Compound & Space group & Case & Method & Remark & Result \\
\hline
Ni(acac)2 adsorbed on Ni/Si-terminated NiSi(010) (axes b < a < c) & - & acac: acetylacetonate & r²SCAN+rVV10//rev-vdW-DF2 & the same calculation in rev-vdW-DF2 missed its lab check on binding energies & adsorption free energy in the harmonic approximation at 200 °C and 10 Pa -2.68 eV; adsorption free energy in the harmonic approximation at 300 °C and 10 Pa -2.36 eV; adsorption free energy in the harmonic approximation at 400 °C and 10 Pa -2.06 eV \\
rhombohedral molybdenum disulphide & - & Rh$_\text{Mo}$ defect & G0W0 from r²SCAN + r²SCAN+rVV10 relaxation energies & less sure for a partly filled d or f shell; a charge may not be stable; not converged with the cell's size; not checked against measurements & (-1/-2) charge transition level above the VBM 1.36 eV \\
Mo(CO)5 + GeH4 → MoH(GeH3)(CO)5 (gas phase, oxidative addition) & - & - & PBE0-D3(BJ)//ωB97X-D3(BJ) & the same calculation in ωB97M-V missed its lab check on transition metals' reaction enthalpies; a species has a lower, rearranged form & ΔH of reaction at 298 K -37.7 kJ/mol \\
B_C near the 4H-SiC(11-20)/SiO$_{2}$ interface & - & 2.2 Å into the 4H-SiC from interface 1 & hybrid DFT (HSE06) & one site in one model; shallow levels aren't counted; includes a wider rearrangement of the stack & stable charge state at the VBM of 4H-SiC 1 e; stable charge state at the CBM of 4H-SiC -1 e \\
Cr at the Mo(110)/TaN(0001) coincidence interface with Ta-terminated WC-type TaN & - & one solute atom per 1.05 nm², matched at 15:14 surface cells, rotated by 0.4°, TaN strained by 1.4% and -0.7% & DFT (r2SCAN) & not checked against measurements; an idealized interface, with no sites tried inside the TaN; the host has moments that may be an artifact & surface segregation energy, substitutional solute in bulk Mo to the TaN fracture surface, negative if bound -0.43 eV \\
Pt(CH$_{2}$CHCH$_{2}$)$_{2}$ + SiH$_{3}$N(CH$_{3}$)$_{2}$ → Pt(CH$_{2}$CHCH$_{2}$)(N(CH$_{3}$)$_{2}$) + SiH$_{3}$CH$_{2}$CHCH$_{2}$ (ligand exchange, gas phase) & - & - & PW6B95-D3(BJ)//ωB97X-D3(BJ) & not checked against measurements & ΔH$_{TS}$ (298 K, singlet, step 2 of 2, vs. separated reactants) 88.1 kJ/mol \\
monolayer H-terminated Ge(110) (one H per top Ge atom) after uptake of a further 1.5 H atoms per nm² & - & removal of one surface atom as GeH2(g), 1.36 nm² cell & r²SCAN+rVV10 & not checked against measurements; a rebuilt layer, which a real surface needn't reach; an upper bound & lowest-energy removal cost among the sites examined, any ligands taken off the surface 4.15 eV \\
gaseous Ta(CH3O)4(HCHO) & - & - & ωB97X-D3(BJ) & - & electric dipole moment 0.64 D \\
aqueous reaction of water with the InN model cluster In(OH)$_{2}$(H$_{2}$O)-NHIn(OH)$_{2}$(H$_{2}$O) that breaks the In–N bond & - & 3 further explicit waters, in pure water, hydrolysis & r²SCAN-D4/SMD//B3LYP-D4 & this method missed its lab check; the change with temperature is unreliable; the metal has fewer neighbors than in many solids, so may react far more easily than its film; the metal may hold too few waters; ωB97M-V's barriers on metals are below measured ones; forms with a further bridge, which can be much lower, were left out & log10 of the pseudo-first-order Eyring rate constant per bond in s⁻¹ at 80 °C in pure water 5.2; log10 of the pseudo-first-order Eyring rate constant per bond in s⁻¹ at 160 °C in pure water 6.4 \\
diamond cubic silicon & Fd-3m, #227 & nearest-neighbor S$_\text{Si}$–As$_\text{Si}$ pair, charge 0, spin 1/2, about Cs symmetry, nucleus: Si with 1 S at 2.30 Å and 3 Si at 2.33 to 2.35 Å, with the most spin, mean of 2 alike & PBEsol on HSE06 geometries & the cell is far too small for this state & Voronoi atomic spin population ρ 0.074 electrons \\
wurtzite gallium nitride & - & nearest-neighbor Mn$_\text{Ga}$–Al$_\text{Ga}$ pair, charge +1, spin 3/2, about C1 symmetry, nucleus: Ga with 4 N at 1.94 to 2.00 Å, 3.2 Å from the atom with the most spin & DD-PBE0 on HSE06 geometries & - & ⁶⁹Ga nuclear quadrupole coupling eQV_zz/h 16.5 MHz; Voronoi atomic spin population ρ 0.010 electrons \\
gaseous GaMe2(NHtBu) & - & name: (tert-butylamido)dimethylgallium & binary-encounter-Bethe (BEB) theory on G0W0 levels//ωB97X-D3(BJ) & not checked against measurements & k$_{iz}$ (Maxwellian, T$_{e}$ = 2 eV) 6.1e-16 m³/s; k$_{iz}$ (Maxwellian, T$_{e}$ = 3 eV) 4.9e-15 m³/s; k$_{iz}$ (Maxwellian, T$_{e}$ = 5 eV) 3.2e-14 m³/s; k$_{iz}$ (Maxwellian, T$_{e}$ = 10 eV) 1.7e-13 m³/s \\
antipolar orthorhombic (Pbca) Hf0.5Zr0.5O2 with uncompensated vacancies on 1.56% of the O sites & - & clamped to the polar phase's (111) plane at 0% biaxial strain, in its own lowest orientation, one quasi-random Hf16Zr16O63 cell & DFT (LDA) & not checked against measurements & pseudocubic short-axis length 4.979 Å; b$_{pc}$ (a$_{pc}$ ≤ b$_{pc}$ ≤ c$_{pc}$) 5.006 Å; longest edge of the pseudocubic cell 5.196 Å \\
zinc-blende SiGe & - & nearest-neighbor O$_\text{i}$–Sb$_\text{Si}$ pair, an ordered alloy, charge -1, Cs symmetry, local vibrational mode: the 2nd highest of 8 & DFT (r2SCAN) & - & harm. freq. 542 1/cm; harmonic vibrational frequency (64-site supercell, single k-point) 545 1/cm; harmonic vibrational frequency with ¹⁸O substituted for ¹⁶O at the defect O atom 525 1/cm \\
amorphous HfO$_{2}$ with 6.7 OH/nm² & - & band of the O-H stretch of OH bonded to two Hf (one mode per cell) at the reacting site before the step O-H* + SiMe3(NMe2) → O-SiMe3* + HNMe2, 1.2 nm² cell & r²SCAN+rVV10 & one small patch, and a learned potential made the glass & mean bond length ⟨r⟩ of the stretching bonds 0.958 Å; bond-parallel Cartesian force constant k$_{∥}$ between the two bonded atoms 51.0 eV/Å² \\
amorphous In-Zn mixed oxide with a molar In-to-Zn ratio of 1:1 & - & In atom (bonded to 6 O; 3.58 Å from the defect) at an O vacancy holding one H (charge +1; as H on metal; the missing O was bonded to 2 In and 2 Zn; nearest metals Zn at 1.9 Å, In at 2.1 Å, Zn at 2.6 Å, In at 3.0 Å and In at 3.6 Å) & DFT (r2SCAN) & not checked against measurements; a learned potential made the glass; without the cell's charged background, about 0.2 eV higher per unit of positive charge; with the core hole its sign may differ & In 1s binding energy shift without final-state effects, relative to the In average in the defect-free film -0.03 eV; initial-state ΔBE(In 1s) vs. the same atom without the defect -0.01 eV \\